Crystal	Symmetry	Method	Interband ε2 (0.5 eV)	Interband ε2 (0.75 eV)	Interband ε2 (1 eV)	Interband ε2 (1.25 eV)	Interband ε2 (1.5 eV)	Interband ε2 (2 eV)
HfZrTiZn	P4mm, No. 99	r²SCAN	59	39	34	38	37	18
Sc₃As₂Te	P6₃/mmc, No. 194	r²SCAN	0.43	10	26	14	9.5	7.8
Ta₂OsB₂	P4/mnc, No. 128	r²SCAN	78	51	39	28	28	20
Hf₅Rh₂In₄	Pbam, No. 55	r²SCAN	50	49	40	31	30	25